Calculated properties

LDA (VWN) run on CsCl-type MgPd (remark: doubtful) finished: average band velocity magnitude at EF = 6.260 10⁵ m/s
rev-vdW-DF2 run on L10 AuCu [P4/mmm], +1% biaxial strain in the (001) plane (remark: doubtful) finished: average band velocity magnitude at EF = 9.249 10⁵ m/s, total energy per atom referenced to zero strain = 1.575 meV/atom
AM05 run on L12 Cu3Ag [Pm-3m], +2% biaxial strain in the (001) plane finished: average band velocity magnitude at EF = 8.785 10⁵ m/s, total energy per atom referenced to zero strain = 3.251 meV/atom, mean biaxial stress (tension positive) = 1.528 GPa
DFT (LDA) run on simple cubic arsenic finished: average band velocity magnitude at EF = 16.42 10⁵ m/s
AM05 run on Au3Cd [Pm-3m, No. 221], at 3 gigapascals (remark: doubtful) finished: average band velocity magnitude at EF = 11.02 10⁵ m/s
DFT-PBEsol run on CoFe2Ni [P2/m, No. 10] finished: average band velocity magnitude at EF = 2.602 10⁵ m/s, maximum spin magnetic moment on a single atom = 2.376 μ_B
DFT (r2SCAN) run on HfMoN2 [P-3m1] finished: average band velocity magnitude at EF = 3.923 10⁵ m/s
DFT-PBEsol run on iron [Fm-3m, No. 225], biaxial ε∥ = +4.5%, (110) plane finished: average band velocity magnitude at EF = 3.466 10⁵ m/s, spin polarization near EF = 19.15 %, maximum spin magnetic moment on a single atom = 1.122 μ_B; vs observed: unstrained Fe (fcc, Fm-3m): ordered moment 0.7 μB (for Fe, metastable fcc phase)
DFT (LDA) run on CPbSnTe [R3m, No. 160] finished: average band velocity magnitude at EF = 4.037 10⁵ m/s
rSCAN run on simple cubic Bi [Pm-3m] (remark: doubtful) finished: average band velocity magnitude at EF = 17.46 10⁵ m/s
DFT (r2SCAN) run on Pb3Sb [Pmmm, No. 47] (remark: doubtful) finished: average band velocity magnitude at EF = 7.464 10⁵ m/s
DFT-PBEsol run on AuBi2Tl [P4/mmm, No. 123] (remark: doubtful) finished: average band velocity magnitude at EF = 7.518 10⁵ m/s